Simulation summary

* tetragonal Fe1 Ti2 Zr1 (space group P4/mmm): r2SCAN ε2 at 3 eV excluding the intraband (Drude) term 18, ε2 at 5 eV excluding the intraband (Drude) term 7.6
* cubic Ba2 Ir1 O6 Y1 (space group Fm3̄m): r2SCAN magnetic moment per atom 0.2 Bohr magnetons per atom
* tetragonal Cd1 La1 O1 Sb1 (space group P4/nmm): r2SCAN EFG Vzz (La) 14.7 ×10²¹ V/m², EFG asymmetry (La) 0.00, magnitude of the La quadrupole coupling constant 73.2 MHz, highest pure quadrupole resonance frequency of lanthanum 15.7 MHz, EFG Vzz (Cd) -2.40 ×10²¹ V/m², EFG asymmetry (Cd) 0.00
* TlCu2S2 (space group I4/mmm): r2SCAN absorption cross section per unit volume of a small sphere in water from 400 to 700 nm 8.4 μm²/μm³, absorption cross section per unit volume of a small sphere in water from 700 to 1350 nm 12 μm²/μm³
* ScCu6Al6 (space group Immm): r2SCAN unscreened Drude ħω_p 5.34 eV, minimum unscreened plasma energy over polarizations 4.77 eV, first (lowest) plasmon energy 16.05 eV, localized surface plasmon resonance quality factor −ε1/ε2 at 633 nm 0.15, solar absorptivity of the opaque material 36 %, luminous transmittance T_lum for a 10 nm thin film 22 %
* orthorhombic Ca5 P1 Sb2 (space group Pnma): r2SCAN+rVV10 shifted to the HSE06 gap index of refraction along a at a wavelength of 589 nm 3.32, refractive index for 589 nm light polarised parallel to the b-axis 3.77, refractive index nc at 589 nm 3.52
* tetragonal Sb2 V1 Zr5 (space group I4/mcm): r2SCAN (remark: With all its spins parallel, the crystal lies 8.3 meV per spin above this order in r2SCAN, which is far less than in the model. So its spins don't follow the model, and none of these values can be relied on) Néel transition temperature 86 K, magnetic transition temperature (MFA) 257 K, Curie–Weiss temperature -168 K, bandwidth of spin-wave excitations 141 meV
* orthorhombic Ca2 N3 P1 (space group Cmce): r2SCAN Pugh's ratio B/G 1.70, speed of longitudinal sound waves 8.29 km/s, transverse acoustic velocity 4.76 km/s, average sound velocity 5.29 km/s, θ_Debye 678 K, theoretical minimum κL 1.8 W/m·K
* monoclinic C₁₀H₁₀Na₂O₈S₂ (space group P2₁/c): r2SCAN+rVV10 shifted to the HSE06 gap E_onset (direct absorption, α = 1/μm) 3.75 eV, calculated offset of the absorption onset above the band gap 0.00 eV, E_onset (direct absorption, α = 10/μm) 3.75 eV, direct optical absorption coefficient α at λ = 589 nm 0.00 per μm, ideal solar cell efficiency η (thickness L = 0.5 μm, direct absorption) 0.4 %
* monoclinic As2 F1 Sr3 (space group C2/c): r2SCAN+rVV10 minimum strontium–fluorine bond distance d_min 2.40 angstrom, dNN(As–As) 2.58 angstrom, minimum strontium–arsenic bond distance d_min 3.07 angstrom
* orthorhombic Al1 Cl6 Ga3 (space group Cmc2₁): r2SCAN+rVV10 EFG Vzz (Al) -0.59 ×10²¹ V/m², EFG asymmetry (Al) 0.95, magnitude of the Al quadrupole coupling constant 2.09 MHz, highest pure quadrupole resonance frequency of aluminum 0.557 MHz
* hexagonal Ge6 Hf1 V6 (space group P6/mmm): r2SCAN minimum vanadium–germanium bond distance d_min 2.56 angstrom, minimum hafnium–germanium bond distance d_min 2.83 angstrom